Simulation summary

formula & system & theory & remark & result \\
\hline
Al(CH3)3 adsorbed on Al-terminated θ-CuAl2(001) precovered with 3.8 (Cp) per nm² & 1.83 nm² surface supercell & rev-vdW-DF2 & the surface itself rearranges; the search may have missed a lower arrangement of the layer & max. Al-C bond length (adsorbate) 1.99 Å \\
Al(CH3CH(CH2)CH3)3 adsorbed on Al-terminated RuAl(100) precovered with 1.9 (EtCp) per nm² & 1.61 nm² surface supercell & rev-vdW-DF2 & the layer rearranges into a lower form than its reference & max. Al-C bond length (adsorbate) 2.01 Å; r$_{max}$(C–C), adsorbate-internal bonds 1.54 Å \\
Al(CH$_{3}$)$_{3}$ adsorbed on the CO-precovered (6.6 nm⁻²), Al/Co-terminated CoAl(110) surface & 0.91 nm² surface supercell & rev-vdW-DF2 & an adsorbed state may be short-lived & max. Al-C bond length (adsorbate) 2.03 Å \\